crystal, system, functional, remark, result
amorphous In56Sn27Ga17 oxide, -, r2SCAN+rVV10, a learned potential made the glass, density 6.646 g/cm³; Young's modulus 122.057 GPa; mean coordination of the cations 5.643; mean bond length 2.101 Å; formation energy -1.818 eV/atom
WO3 glass, "Sb incorporated on the W site, site-averaged", HSE06, this method failed its lab check; a learned potential made the glass, transition level above valence band (0/-1) 1.37 eV; transition level below conduction band (0/-1) 2.40 eV; transition level above valence band (-1/-2) 3.49 eV; transition level below conduction band (-1/-2) 0.27 eV; transition level above valence band (-2/-3) 2.43 eV; transition level below conduction band (-2/-3) 1.34 eV
amorphous As17Te83, -, r2SCAN+rVV10, a learned potential made the glass, harmonic heat capacity (100 K) 0.175 J/(g K); harmonic heat capacity (150 K) 0.192 J/(g K); harmonic heat capacity (200 K) 0.200 J/(g K); harmonic heat capacity (250 K) 0.203 J/(g K); harmonic heat capacity (300 K) 0.205 J/(g K); harmonic heat capacity (400 K) 0.207 J/(g K)
non-crystalline FeCoB (atomic ratio Fe:Co:B = 54:24:22), -, r²SCAN, a learned potential made the glass, density 7.59 g/cm³
SiO2 glass, O-site vacancy, HSE06, this method missed its lab check; a learned potential made the glass; HSE06 spreads holes too much in silica, standard deviation over sites of the vertical level above valence band (charge +2 to +1) 0.45 eV; standard deviation over sites of the vertical level above valence band (charge +1 to 0) 1.42 eV; standard deviation over sites of the vertical level above valence band (charge -1 to 0) 0.80 eV; standard deviation over sites of the vertical level above valence band (charge -2 to -1) 0.82 eV
amorphous Sr50Si42Mg8 oxide, -, a learned potential, -, density 3.643 g/cm³; number density 66.138 atoms/nm³; mean coordination of the cations 5.514
Zr2Al2O7 glass, Pt incorporated on the Al site, HSE06, this method missed its lab check; a learned potential made the glass, standard deviation over sites of the vertical level above valence band (charge -3 to -2) 0.34 eV
In2O3 glass, Pt incorporated on the In site, HSE06, this method failed its lab check; a learned potential made the glass; often metastable, standard deviation over sites of the transition level above valence band (+1/0) 0.32 eV; standard deviation over sites of the transition level above valence band (0/-1) 0.43 eV; standard deviation over sites of the transition level above valence band (+1/-1) 0.20 eV
GeAsSe glass (atomic ratio Ge:As:Se = 35:5:60), -, r2SCAN+rVV10, a learned potential made the glass; this method failed its lab check; its conductivities tend to be low, Allen-Feldman thermal conductivity (100 K) 0.143 W/(m K); Allen-Feldman thermal conductivity (150 K) 0.154 W/(m K); Allen-Feldman thermal conductivity (200 K) 0.159 W/(m K); Allen-Feldman thermal conductivity (250 K) 0.162 W/(m K); Allen-Feldman thermal conductivity (400 K) 0.165 W/(m K); Allen-Feldman thermal conductivity (500 K) 0.165 W/(m K)
non-crystalline ZrLaB (atomic ratio Zr:La:B = 67:14:19), -, r²SCAN, a learned potential made the glass; this method failed its lab check, total thermal conductivity (100 K) 1.78 W/(m K); total thermal conductivity (150 K) 2.53 W/(m K); total thermal conductivity (200 K) 3.26 W/(m K); total thermal conductivity (250 K) 3.99 W/(m K); total thermal conductivity (400 K) 6.20 W/(m K); total thermal conductivity (500 K) 7.71 W/(m K)
non-crystalline CoZrB (atomic ratio Co:Zr:B = 73:7:20), -, r²SCAN, a learned potential made the glass; this method failed its lab check, vibrational thermal conductivity at 300 K 0.87 W/(m K)
GeTeSe glass (atomic ratio Ge:Te:Se = 30:38:32), -, r2SCAN+rVV10, a learned potential made the glass, density 4.88 g/cm³